1. YGa₄N₅ in I4/m: PBEsol mh* (harmonic average over directions) 0.422 m₀
2. TiCrN in P4/nmm: HISS D(E) averaged from about 0.2 eV below to about 0.2 eV above EF 0.341 states/eV per atom